Computed values

- amorphous In-Zn oxide (In:Zn = 1:5), Zn atom (bonded to 4 O; 3.52 Å from the defect) at interstitial H (charge +1; as a hydroxyl; nearest metals Zn at 2.4 Å, Zn at 2.5 Å, Zn at 2.5 Å, Zn at 2.6 Å and In at 2.7 Å): LAK on r2SCAN geometries (remark: such values missed their lab check; a learned potential made the glass) ⁶⁷Zn NMR quadrupolar coupling parameter C_Q 26.0 MHz
- non-crystalline In-Zn oxide of metal composition In:Zn = 1:3, Zn atom (with a share of the trapped electrons; neighbours O at 1.92, 1.99 and 2.13 Å; nearest metal Zn at 2.39 Å; 1.83 Å from the defect) at an O vacancy with one H 3.9 Å away (charge -1; as H on metal; the missing O was bonded to 1 In and 3 Zn; the metals nearest to the vacant site are Zn at 1.5 Å, Zn at 1.7 Å, Zn at 1.8 Å, Zn at 2.6 Å and Zn at 2.9 Å): HSE06 on r2SCAN geometries (remark: such values missed their lab check; a learned potential made the glass; metals trap two of the electrons, and in HSE06 such forms are almost never as stable as charge +1) ⁶⁷Zn NMR quadrupolar coupling parameter C_Q 25.1 MHz, η_Q 0.67
- non-crystalline Ga-Zn oxide of metal composition Ga:Zn = 1:5, Zn atom (with a share of the trapped electrons; neighbours O at 1.90 and 1.94 Å; nearest metal Ga at 2.42 Å; 1.59 Å from the defect) at an O vacancy (charge 0; the missing O was bonded to 1 Ga and 3 Zn; nearest metals Zn at 1.6 Å, Ga at 1.6 Å, Zn at 2.4 Å, Zn at 2.4 Å and Ga at 3.2 Å): LAK on r2SCAN geometries (remark: such values missed their lab check; a learned potential made the glass) ⁶⁷Zn NMR quadrupolar coupling parameter C_Q 48.2 MHz, η_Q 0.08
- amorphous indium gallium zinc oxide with an atomic ratio of In:Ga:Zn = 2:1:3, Zn atom (bonded to 4 O; 3.65 Å from the defect) at interstitial H (charge -1; as H on metal; nearest metals Zn at 1.7 Å, Zn at 1.7 Å, Zn at 2.5 Å, Zn at 2.7 Å and In at 3.0 Å): r²SCAN (remark: such values missed their lab check; a learned potential made the glass; usually not the lowest form at this charge; includes a lasting rearrangement of the glass) ⁶⁷Zn NMR quadrupolar coupling parameter C_Q 36.6 MHz, η_Q 0.30
- amorphous Ga-Zn oxide (Ga:Zn = 1:1), Zn atom (bonded to 4 O; 3.39 Å from the defect) at interstitial H (charge +1; as a hydroxyl; nearest metals Ga at 2.4 Å, Ga at 2.5 Å, Ga at 2.6 Å, Zn at 2.9 Å and Zn at 3.1 Å): HSE06 on r2SCAN geometries (remark: such values missed their lab check; a learned potential made the glass; includes a lasting rearrangement of the glass) ⁶⁷Zn NMR quadrupolar coupling parameter C_Q -23.9 MHz
- amorphous In-Ga-Zn oxide (In:Ga:Zn = 5:1:6), Zn atom (neighbours O at 1.95, 1.97 and 1.98 Å; H at 1.66 Å; nearest metal Zn at 2.92 Å; 1.66 Å from the defect) at an O vacancy holding two H (charge +2; as one H on metal and a hydroxyl; the missing O was bonded to 1 In and 2 Zn; nearest metals Zn at 1.9 Å, Zn at 2.0 Å, In at 2.2 Å, Zn at 2.7 Å and Zn at 3.1 Å): LAK on r2SCAN geometries (remark: such values missed their lab check; a learned potential made the glass) ⁶⁷Zn NMR quadrupolar coupling parameter C_Q 11.9 MHz, η_Q 0.73
- amorphous indium gallium zinc oxide with an atomic ratio of In:Ga:Zn = 1:3:2, Zn atom (bonded to 4 O; 3.16 Å from the defect) at an O vacancy (charge 0; the missing O was bonded to 1 In and 2 Ga; nearest metals Ga at 1.6 Å, Ga at 1.8 Å, In at 2.5 Å, Ga at 3.0 Å and Zn at 3.2 Å): r²SCAN (remark: such values missed their lab check; a learned potential made the glass) ⁶⁷Zn NMR quadrupolar coupling parameter C_Q 14.4 MHz, η_Q 0.31
- amorphous InGaZnO4 (cooled at 3 K/ps), Zn atom (bonded to 4 O; 3.72 Å from the defect) at an O vacancy holding one H (charge -1; as H on metal; the missing O was bonded to 1 In, 1 Ga and 1 Zn; nearest metals Ga at 1.6 Å, In at 1.9 Å, Zn at 1.9 Å, Ga at 3.2 Å and In at 3.5 Å): r²SCAN (remark: such values missed their lab check; a learned potential made the glass; metals trap two of the electrons, and in HSE06 such forms are almost never as stable as charge +1; includes a lasting rearrangement of the glass) ⁶⁷Zn NMR quadrupolar coupling parameter C_Q -34.0 MHz, η_Q 0.33
- amorphous indium gallium zinc oxide with an atomic ratio of In:Ga:Zn = 1:1:4, Zn atom (bonded to 4 O at 1.86 to 2.12 Å), melt-quench model no. 6, without defects: r2SCAN with semicore states (remark: such values missed their lab check; a learned potential made the glass) ⁶⁷Zn NMR quadrupolar coupling parameter C_Q -27.9 MHz
- amorphous indium gallium zinc oxide with an atomic ratio of In:Ga:Zn = 1:4:1, Zn atom (neighbours O at 1.92, 2.00, 2.05 and 2.07 Å; nearest metal Ga at 2.95 Å; 2.9 Å from the defect) at interstitial H (charge +1; as a hydroxyl; nearest metals Zn at 2.5 Å, Ga at 2.6 Å, In at 2.6 Å, Ga at 2.8 Å and Ga at 2.8 Å): LAK on r2SCAN geometries (remark: such values missed their lab check; a learned potential made the glass; includes a lasting rearrangement of the glass; the sign means little, as η is near 1) ⁶⁷Zn NMR quadrupolar coupling parameter C_Q -24.4 MHz, η_Q 0.91
- amorphous indium gallium zinc oxide with an atomic ratio of In:Ga:Zn = 1:3:6, Zn atom (bonded to 3 O; to 4 O without the defect; 2.76 Å from the defect) at an O vacancy (charge +2; the missing O was bonded to 4 Zn; nearest metals Zn at 2.1 Å, Zn at 2.6 Å, Zn at 2.8 Å, Zn at 2.9 Å and Ga at 3.5 Å): r²SCAN (remark: such values missed their lab check; a learned potential made the glass) ⁶⁷Zn NMR quadrupolar coupling parameter C_Q 53.3 MHz, η_Q 0.41
- amorphous indium gallium zinc oxide with an atomic ratio of In:Ga:Zn = 4:1:1, Zn atom (bonded to 5 O; to 4 O without the defect; 3.35 Å from the defect) at interstitial H (charge -1; as a hydroxyl; nearest metals Zn at 2.4 Å, In at 2.7 Å, In at 3.1 Å, Ga at 3.1 Å and Ga at 3.2 Å): r²SCAN (remark: such values missed their lab check; a learned potential made the glass; it may ionize in a larger cell; metals trap two of the electrons, and in HSE06 such forms are almost never as stable as charge +1; includes a lasting rearrangement of the glass) ⁶⁷Zn NMR quadrupolar coupling parameter C_Q 15.9 MHz, η_Q 0.41
- amorphous In-Zn oxide (In:Zn = 1:2), Zn atom (bonded to 4 O; to 5 O without the defect; 2.20 Å from the defect) at interstitial H (charge -1; as a hydroxyl; nearest metals Zn at 2.2 Å, Zn at 2.2 Å, Zn at 2.6 Å, In at 2.7 Å and In at 2.9 Å): LAK on r2SCAN geometries (remark: such values missed their lab check; a learned potential made the glass; it may ionize in a larger cell; metals trap two of the electrons, and in HSE06 such forms are almost never as stable as charge +1; the sign means little, as η is near 1) ⁶⁷Zn NMR quadrupolar coupling parameter C_Q 21.0 MHz
- non-crystalline Ga-Zn oxide of metal composition Ga:Zn = 1:2, Zn atom (bonded to 4 O; 3.45 Å from the defect) at interstitial H (charge +1; as a hydroxyl; nearest metals Ga at 2.5 Å, Zn at 2.6 Å, Zn at 2.7 Å, Ga at 2.8 Å and Zn at 3.0 Å): LAK on r2SCAN geometries (remark: such values missed their lab check; a learned potential made the glass; includes a lasting rearrangement of the glass) ⁶⁷Zn NMR quadrupolar coupling parameter C_Q -17.0 MHz
- non-crystalline In-Zn oxide of metal composition In:Zn = 5:1, Zn atom (bonded to 5 O; 2.87 Å from the defect) at an O vacancy with one H 3.7 Å away (charge -1; as H on metal; the missing O was bonded to 3 In; the metals nearest to the vacant site are In at 1.9 Å, In at 2.0 Å, In at 2.4 Å, In at 2.7 Å and Zn at 4.0 Å): HSE06 on r2SCAN geometries (remark: such values missed their lab check; a learned potential made the glass; the structure isn't a minimum in HSE06; it may ionize in a larger cell; metals trap two of the electrons, and in HSE06 such forms are almost never as stable as charge +1) ⁶⁷Zn NMR quadrupolar coupling parameter C_Q 34.2 MHz
- amorphous indium gallium zinc oxide with an atomic ratio of In:Ga:Zn = 3:1:1, Zn atom (bonded to 5 O; 3.82 Å from the defect) at an O vacancy (charge +2; the missing O was bonded to 2 In and 2 Zn; nearest metals In at 2.0 Å, In at 2.2 Å, Zn at 2.6 Å, Zn at 2.9 Å and Zn at 3.1 Å): HSE06 on r2SCAN geometries (remark: such values missed their lab check; a learned potential made the glass; includes a lasting rearrangement of the glass; the sign means little, as η is near 1) ⁶⁷Zn NMR quadrupolar coupling parameter C_Q 13.8 MHz
- amorphous In-Ga-Zn oxide (In:Ga:Zn = 1:1:2), Zn atom (bonded to 5 O; 3.77 Å from the defect) at interstitial H (charge -1; as H on metal; nearest metals Ga at 1.7 Å, Zn at 1.8 Å, Zn at 2.3 Å, Ga at 2.4 Å and Ga at 3.5 Å): HSE06 on r2SCAN geometries (remark: such values missed their lab check; a learned potential made the glass; usually not the lowest form at this charge) ⁶⁷Zn NMR quadrupolar coupling parameter C_Q 25.0 MHz
- non-crystalline Ga-Zn oxide of metal composition Ga:Zn = 5:1, Zn atom (bonded to 4 O; 3.85 Å from the defect) at an O vacancy holding two H (charge +2; as one H on metal and a hydroxyl; the missing O was bonded to 3 Ga; nearest metals Ga at 1.9 Å, Ga at 2.0 Å, Ga at 2.1 Å, Zn at 3.0 Å and Ga at 3.1 Å): HSE06 on r2SCAN geometries (remark: such values missed their lab check; a learned potential made the glass; the sign means little, as η is near 1) ⁶⁷Zn NMR quadrupolar coupling parameter C_Q -22.9 MHz
- amorphous indium gallium zinc oxide with an atomic ratio of In:Ga:Zn = 2:1:2, Zn atom (bonded to 4 O; 3.87 Å from the defect) at interstitial H (charge -1; as a hydroxyl; nearest metals Zn at 2.6 Å, Zn at 2.7 Å, In at 2.7 Å, Ga at 3.0 Å and Zn at 3.2 Å): LAK on r2SCAN geometries (remark: such values missed their lab check; a learned potential made the glass; it may ionize in a larger cell; metals trap two of the electrons, and in HSE06 such forms are almost never as stable as charge +1; includes a lasting rearrangement of the glass) ⁶⁷Zn NMR quadrupolar coupling parameter C_Q -21.0 MHz
- non-crystalline In-Zn oxide of metal composition In:Zn = 1:1, Zn atom (neighbours O at 1.92, 1.95 and 1.99 Å; H at 1.62 Å; nearest metal Zn at 2.92 Å; 1.62 Å from the defect) at an O vacancy holding two H (charge 0; as two H on metals; the missing O was bonded to 3 In and 1 Zn; nearest metals Zn at 1.9 Å, In at 2.1 Å, In at 2.2 Å, In at 2.8 Å and In at 3.0 Å): r²SCAN (remark: such values missed their lab check; a learned potential made the glass) ⁶⁷Zn NMR quadrupolar coupling parameter C_Q -20.2 MHz, η_Q 0.51
- amorphous indium gallium zinc oxide with an atomic ratio of In:Ga:Zn = 2:3:1, Zn atom (bonded to 4 O; 3.67 Å from the defect) at an O vacancy holding two H (charge 0; as two H on metals; the missing O was bonded to 1 In and 2 Ga; nearest metals In at 1.9 Å, Ga at 2.0 Å, Ga at 2.5 Å, Ga at 3.2 Å and Ga at 3.6 Å): LAK on r2SCAN geometries (remark: such values missed their lab check; a learned potential made the glass; includes a lasting rearrangement of the glass) ⁶⁷Zn NMR quadrupolar coupling parameter C_Q 20.4 MHz